PET-OMat-S (machine-learned potential) run on CuTiSn (space group P63mc), (10-10) surface, 7.7 Å film finished: specific surface energy = 1.4 J m⁻²
DFT (PBE) run on ScVB2 (space group P21/m), (010) surface, 9.2 Å film (remark: doubtful: it includes the strain energy of another functional's geometry) finished: specific surface energy = 2.6 J m⁻²
DFT (PBE) run on beta-CoAl, (110) surface, 8.0 Å film (remark: doubtful: it includes the strain energy of another functional's geometry) finished: specific surface energy = 2.2 J m⁻²
DFT (r2SCAN) run on orthorhombic perovskite CaMnO3, (100) surface, 8.0 Å film (remark: not the ground state; doubtful: it includes the strain energy of another functional's geometry) finished: specific surface energy = 1.3 J m⁻²
DFT (r2SCAN) run on TiHfCN (space group P4/mmm), (110) surface, 6.7 Å film (remark: doubtful: it includes the strain energy of another functional's geometry) finished: specific surface energy = 1.5 J m⁻²
PBEsol+U run on ilmenite NiTiO3 (space group R-3), (0001) surface, 4.6 Å film (remark: doubtful: it includes the strain energy of another functional's geometry) finished: specific surface energy = 2.2 J m⁻²
MACE-MPA-0 (machine-learned potential) run on lautite (CuAsS), (010) surface, 5.6 Å film finished: specific surface energy = 0.3 J m⁻²
PET-OMat-S (machine-learned potential) run on PbSnTe2 (space group R-3m), (11-20) surface, 6.8 Å film finished: specific surface energy = 0.4 J m⁻²
r2SCAN+rVV10 run on ordered W0.5Mo0.5N (space group Imm2), (100) surface, 5.7 Å film (remark: doubtful: it includes the strain energy of another functional's geometry) finished: specific surface energy = 2.3 J m⁻²
DFT-LDA run on LiBeAs (space group P4/nmm), (001) surface, 6.1 Å film finished: specific surface energy = 0.4 J m⁻²
DFT (PBE) run on LaCo2Ge2 (space group I4/mmm), (101) surface, 3.8 Å film finished: specific surface energy = 1.3 J m⁻²
revPBE+D3(BJ) run on corundum-type In2O3 (space group R-3c), (0001) surface, 9.7 Å film (remark: doubtful: it includes the strain energy of another functional's geometry) finished: specific surface energy = 1.5 J m⁻²
DFT (r2SCAN) run on PdPtF6 (space group R-3), (11-20) surface, 7.9 Å film (remark: doubtful: it includes the strain energy of another functional's geometry) finished: specific surface energy = 0.6 J m⁻²
DFT (r2SCAN) run on L10 CoNi (space group P4/mmm), (110) surface, 10.3 Å film (remark: doubtful: it includes the strain energy of another functional's geometry) finished: specific surface energy = 2.5 J m⁻²
CHGNet 0.3.0 (machine-learned potential) run on SrCu2Sb2 (space group P4/nmm), (100) surface, 9.0 Å film finished: specific surface energy = 0.3 J m⁻²
DFT (PBEsol) run on NiAs-type CrTe, (11-20) surface, 8.1 Å film finished: specific surface energy = 0.7 J m⁻²
DFT (r2SCAN) run on YCo2B2 (space group I4/mmm), (101) surface, 13.3 Å film (remark: doubtful: it includes the strain energy of another functional's geometry) finished: specific surface energy = 2.6 J m⁻²
PET-OMAD-S (machine-learned potential) run on PtPdSi2 (space group Pmn21), (100) surface, 3.5 Å film finished: specific surface energy = 1.4 J m⁻²
PET-OMat-S (machine-learned potential) run on TiMoSi4 (space group P2/c), (001) surface, 8.9 Å film finished: specific surface energy = 1.9 J m⁻²
PET-OMAD-S (machine-learned potential) run on B2 HfRu, (110) surface, 13.8 Å film finished: specific surface energy = 2.3 J m⁻²
DFT (PBE) run on WMo6 (space group R-3), (11-20) surface, 17.6 Å film (remark: doubtful: it includes the strain energy of another functional's geometry) finished: specific surface energy = 3.1 J m⁻²
SevenNet-0 (machine-learned potential) run on AgNiAl (space group I4mm), (110) surface, 8.5 Å film finished: specific surface energy = 1.3 J m⁻²
PET-OMat-S (machine-learned potential) run on ordered Zr0.5Ti0.5Si (space group Pmc21), (010) surface, 10.3 Å film finished: specific surface energy = 2.1 J m⁻²
rigid-ion Morse (force field) run on CoTiO3 (space group R-3), (0001) surface, 4.7 Å film (remark: doubtful) finished: specific surface energy = 0.9 J m⁻²